Crystal, Space group, System, Method, Remark, Result
2H-WSe2, -, "Ge_W center, each chemical potential set to the energy per atom of the pure element", rev-vdW-DF2 with HSE06 band edges, not checked against measurements, defect formation energy with EF halfway between the VBM and CBM 3.91 eV; most stable charge state with the Fermi level at midgap -1 e
ZnTe, F-43m, "Ta on Zn's site, with the pure elements as reservoirs", r2SCAN+rVV10 with HSE06 band edges, not checked against measurements, defect formation energy with EF halfway between the VBM and CBM 2.98 eV; most stable charge state with the Fermi level at midgap 1 e
ordered InAs0.25P0.75, P-43m, "Sn_P center, ordered structure, atoms exchanged with the bulk elements", rev-vdW-DF2 with HSE06 band edges, not checked against measurements, defect formation energy with EF halfway between the VBM and CBM 1.80 eV; most stable charge state with the Fermi level at midgap -1 e
tetragonal PbTiO3, P4mm, "Cl_i center, each chemical potential set to the energy per atom of the pure element", r2SCAN with HSE06 band edges, a lower state may be missing; the guest may have taken a host atom's site; not checked against measurements, defect formation energy with EF halfway between the VBM and CBM 2.29 eV; most stable charge state with the Fermi level at midgap -1 e
ordered Sc0.125Al0.875N, Cm, "Ge_Al center, ordered compound, not a random alloy, Wyckoff site 2a, 4 × N at d_avg = 1.91 Å, Δμi = 0 for every element i (relative to the pure element)", r2SCAN with HSE06 band edges, not checked against measurements, defect formation energy with EF halfway between the VBM and CBM 2.87 eV; most stable charge state with the Fermi level at midgap 1 e
zinc-blende GaSb, F-43m, "Co on Ga's site, with the pure elements as reservoirs", HSE, an unsure finite-size correction; a hybrid suits this metal reservoir poorly; not checked against measurements, defect formation energy with EF halfway between the VBM and CBM 0.54 eV; most stable charge state with the Fermi level at midgap -1 e; formation energy E_f of the defect with charge 0 for a Fermi level at the top of the valence band 0.92 eV; formation energy E_f of the defect with charge -1 for a Fermi level at the top of the valence band 0.98 eV
orthorhombic SrBi2Ta2O9, Cmc21, "Hf_Bi center, each chemical potential set to the energy per atom of the pure element", r2SCAN with HSE06 band edges, not checked against measurements, defect formation energy with EF halfway between the VBM and CBM -6.27 eV; most stable charge state with the Fermi level at midgap 1 e
AlN, -, "Fe_i center, each chemical potential set to the energy per atom of the pure element", r2SCAN with HSE06 band edges, a lower state may be missing; not checked against measurements, defect formation energy with EF halfway between the VBM and CBM 5.95 eV; most stable charge state with the Fermi level at midgap 1 e
Al7BN8, Cm, "Ti on B's site, an ordered alloy, with the pure elements as reservoirs", rev-vdW-DF2 with HSE06 band edges, not converged with the cell's size; not checked against measurements, defect formation energy with EF halfway between the VBM and CBM -2.03 eV; most stable charge state with the Fermi level at midgap 1 e
diamond-cubic Ge, Fd-3m, "Ru on Ge's site, with the pure elements as reservoirs", rev-vdW-DF2 with HSE06 band edges, an unsure finite-size correction; not checked against measurements, defect formation energy with EF halfway between the VBM and CBM 1.24 eV; most stable charge state with the Fermi level at midgap 0.00 e
ferroelectric LiNbO3, R3c, "Al on Nb's site, with the pure elements as reservoirs", HSE, a hybrid suits this metal reservoir poorly; not checked against measurements, defect formation energy with EF halfway between the VBM and CBM 2.72 eV; most stable charge state with the Fermi level at midgap -2 e; formation energy E_f of the defect with charge -2 for a Fermi level at the top of the valence band 7.95 eV
C-type Y2O3, -, "Ag_Y center, substitutional 8a site bonded to 6 O, mean bond length at the site 2.28 Å, chemical-potential limit that minimises the formation energy, μ_Ag − μ_Ag(elemental) = 0 eV, μ_Y − μ_Y(elemental) = -8.04 eV", r2SCAN with HSE06 band edges, not checked against measurements, defect formation energy with EF halfway between the VBM and CBM 1.50 eV
cuprite Cu2O, -, "Mg_Cu center, each chemical potential set to the energy per atom of the pure element", r2SCAN with HSE06 band edges, not checked against measurements, defect formation energy with EF halfway between the VBM and CBM -1.78 eV; most stable charge state with the Fermi level at midgap 1 e
alpha-CaF2, -, "La_Ca center, each chemical potential set to the energy per atom of the pure element", rev-vdW-DF2 with HSE06 band edges, not checked against measurements, defect formation energy with EF halfway between the VBM and CBM -1.13 eV; most stable charge state with the Fermi level at midgap 1 e
normal spinel MgAl2O4, -, "Na_Al center, each chemical potential set to the energy per atom of the pure element", r2SCAN with HSE06 band edges, not converged with the cell's size; not checked against measurements, defect formation energy with EF halfway between the VBM and CBM 5.72 eV; most stable charge state with the Fermi level at midgap -2 e
wurtzite BeO, P63mc, "P on O's site, with the pure elements as reservoirs", HSE, not checked against measurements, defect formation energy with EF halfway between the VBM and CBM 10.71 eV; most stable charge state with the Fermi level at midgap -1 e; formation energy E_f of the defect with charge +2 for a Fermi level at the top of the valence band 5.15 eV; formation energy E_f of the defect with charge +1 for a Fermi level at the top of the valence band 8.00 eV; formation energy E_f of the defect with charge 0 for a Fermi level at the top of the valence band 11.16 eV; formation energy E_f of the defect with charge -1 for a Fermi level at the top of the valence band 15.50 eV
HfO2, Pca21, "P on O's site, on the 4a site with 3 Hf + 1 O neighbours at a mean 2.21 Å, with the pure elements as reservoirs", HSE, not checked against measurements, defect formation energy with EF halfway between the VBM and CBM 8.25 eV; most stable charge state with the Fermi level at midgap 1 e; formation energy E_f of the defect with charge +3 for a Fermi level at the top of the valence band -0.46 eV; formation energy E_f of the defect with charge +1 for a Fermi level at the top of the valence band 5.21 eV; formation energy E_f of the defect with charge -1 for a Fermi level at the top of the valence band 11.86 eV
HfSiO4, I41/amd, "Nb on Hf's site, with the pure elements as reservoirs", HSE, a hybrid suits this metal reservoir poorly; not checked against measurements, defect formation energy with EF halfway between the VBM and CBM 3.55 eV; most stable charge state with the Fermi level at midgap 1 e; formation energy E_f of the defect with charge +1 for a Fermi level at the top of the valence band -0.06 eV; formation energy E_f of the defect with charge 0 for a Fermi level at the top of the valence band 3.75 eV; formation energy E_f of the defect with charge -1 for a Fermi level at the top of the valence band 9.26 eV
orthorhombic Ta3N5, -, "Ti_Ta center, Wyckoff position 4c, 6-fold coordinated by N, mean distance 2.08 Å, elemental reservoirs", HSE, a hybrid suits this metal reservoir poorly; not checked against measurements, defect formation energy with EF halfway between the VBM and CBM 0.39 eV; most stable charge state with the Fermi level at midgap -1 e; formation energy E_f of the defect with charge +3 for a Fermi level at the top of the valence band -2.43 eV; formation energy E_f of the defect with charge -1 for a Fermi level at the top of the valence band 1.53 eV
CuAu-I Ga0.5Al0.5As, -, "H_As center, ordered structure, atoms exchanged with the bulk elements", HSE, not checked against measurements, defect formation energy with EF halfway between the VBM and CBM 3.41 eV; most stable charge state with the Fermi level at midgap 0.00 e; formation energy E_f of the defect with charge +2 for a Fermi level at the top of the valence band 1.99 eV; formation energy E_f of the defect with charge 0 for a Fermi level at the top of the valence band 3.41 eV; formation energy E_f of the defect with charge -2 for a Fermi level at the top of the valence band 6.12 eV
wurtzite GaN, P63mc, "Ta on Ga's site, with the pure elements as reservoirs", r2SCAN with HSE06 band edges, not checked against measurements, defect formation energy with EF halfway between the VBM and CBM -0.84 eV; most stable charge state with the Fermi level at midgap 2 e
anatase TiO2, -, "Ni_Ti center, each chemical potential set to the energy per atom of the pure element", rev-vdW-DF2 with HSE06 band edges, not checked against measurements, defect formation energy with EF halfway between the VBM and CBM 8.31 eV; most stable charge state with the Fermi level at midgap 0.00 e
monoclinic Ga2O3, -, "Pb_Ga center, 4i Wyckoff site, 6 O neighbours, mean distance 2.00 Å, chemical potentials set to the elemental phases", r2SCAN with HSE06 band edges, not checked against measurements, defect formation energy with EF halfway between the VBM and CBM 3.17 eV; most stable charge state with the Fermi level at midgap 1 e
Si, -, "Te_Si center, each chemical potential set to the energy per atom of the pure element", r2SCAN with HSE06 band edges, not checked against measurements, defect formation energy with EF halfway between the VBM and CBM 1.76 eV; most stable charge state with the Fermi level at midgap 2 e
ZnO, -, "Pd_Zn center, each chemical potential set to the energy per atom of the pure element", rev-vdW-DF2 with HSE06 band edges, not checked against measurements, defect formation energy with EF halfway between the VBM and CBM 4.22 eV; most stable charge state with the Fermi level at midgap 1 e
InN, -, "B_N center, each chemical potential set to the energy per atom of the pure element", r2SCAN with HSE06 band edges, an unsure finite-size correction; not checked against measurements, defect formation energy with EF halfway between the VBM and CBM 1.20 eV; most stable charge state with the Fermi level at midgap 2 e
3R-MoS2, R3m, "Na_Mo center, each chemical potential set to the energy per atom of the pure element", rev-vdW-DF2 with HSE06 band edges, not checked against measurements, defect formation energy with EF halfway between the VBM and CBM 5.18 eV; most stable charge state with the Fermi level at midgap -1 e
ferroelectric LiTaO3, -, "Al_i center, each chemical potential set to the energy per atom of the pure element", r2SCAN with HSE06 band edges, a lower state may be missing; the guest may have taken a host atom's site; not checked against measurements, defect formation energy with EF halfway between the VBM and CBM -4.83 eV; most stable charge state with the Fermi level at midgap 3 e
HfZrO4, Cmmm, "W on Hf's site, with the pure elements as reservoirs", HSE, a hybrid suits this metal reservoir poorly; not checked against measurements, defect formation energy with EF halfway between the VBM and CBM 4.73 eV; most stable charge state with the Fermi level at midgap 2 e; formation energy E_f of the defect with charge +2 for a Fermi level at the top of the valence band -0.58 eV; formation energy E_f of the defect with charge +1 for a Fermi level at the top of the valence band 2.45 eV; formation energy E_f of the defect with charge 0 for a Fermi level at the top of the valence band 6.09 eV; formation energy E_f of the defect with charge -1 for a Fermi level at the top of the valence band 10.22 eV
3C-SiC, -, "vanadium dopant on a carbon site, each chemical potential set to the energy per atom of the pure element", r2SCAN with HSE06 band edges, not checked against measurements, defect formation energy with EF halfway between the VBM and CBM 5.96 eV; most stable charge state with the Fermi level at midgap 2 e
monoclinic ZrO2, P21/c, "Pd_i center, each chemical potential set to the energy per atom of the pure element", HSE, a lower state may be missing; a hybrid suits this metal reservoir poorly; not checked against measurements, defect formation energy with EF halfway between the VBM and CBM 2.77 eV; most stable charge state with the Fermi level at midgap 2 e; formation energy E_f of the defect with charge +4 for a Fermi level at the top of the valence band -3.25 eV; formation energy E_f of the defect with charge +2 for a Fermi level at the top of the valence band -2.50 eV; formation energy E_f of the defect with charge +1 for a Fermi level at the top of the valence band 0.60 eV; formation energy E_f of the defect with charge 0 for a Fermi level at the top of the valence band 3.73 eV
c-BAs, -, "Zr_B center, each chemical potential set to the energy per atom of the pure element", r2SCAN with HSE06 band edges, not checked against measurements, defect formation energy with EF halfway between the VBM and CBM 3.67 eV; most stable charge state with the Fermi level at midgap 1 e